Crystal, Symmetry, System, Method, Remark, Total spin magnetic moment of the cell [μB], Maximum site-projected spin moment [μB]
Zn2Cr3GaSe8, R-3m, "neutral Se vacancy (next to 2 Cr, 1 Ga and 1 Zn), 28-atom cell", TM, "not the ground state; doubtful: the moment doesn't fit the electron count, so bands are partly filled on this k-mesh", 19.12, 3.365